DFT results

Mg10Cd4SnTe16 (space group Pma2, orthorhombic) | HSE06 | computed band gap E_g: 1.8 eV
BaZrP2 (space group R-3m, rhombohedral) | HSE06 | computed band gap E_g: 0.0 eV
RbSn12Te12I (space group R-3, rhombohedral) | HSE06 | computed band gap E_g: 0.6 eV
ZnCoSe2 (space group I-42d, tetragonal) | HSE06 | computed band gap E_g: 3.0 eV
Ba3Sr(O2)4 (space group R-3, rhombohedral) | HSE06 | computed band gap E_g: 4.3 eV
Tl31Bi(P2O7)8 (space group P1) | HSE06 | computed band gap E_g: 1.6 eV
SrCaI4 (space group P212121, orthorhombic) | HSE06 | computed band gap E_g: 4.8 eV
Gd2YMg2Si3O11N (space group I-4) | r2SCAN | computed band gap E_g: 2.7 eV
lead sesquioxide (space group R-3, rhombohedral) | HSE06 | computed band gap E_g: 3.3 eV
W9Si (space group P4/nmm, tetragonal), spin-paired calculation | r2SCAN | computed band gap E_g: 0.0 eV
Ni7O8 (space group Cmmm, orthorhombic) | HSE06 | computed band gap E_g: 2.1 eV
Ti6InGa (space group P-6m2, hexagonal) | PBEsol | computed band gap E_g: 0.0 eV
calcium metatantalate (space group Pbcn, orthorhombic) | HSE06 | computed band gap E_g: 6.0 eV [lab value: CaTa2O6 (phase not stated): band gap = 4.0 eV]
BeAu2O4 (space group P4/nmm, tetragonal) | HSE06 | computed band gap E_g: 3.0 eV
MgHf3N4 (space group Pm-3m, cubic) | HSE06 | computed band gap E_g: 0.0 eV
AlSi6C7H (space group P-3m1, trigonal) | HSE06 | computed band gap E_g: 2.9 eV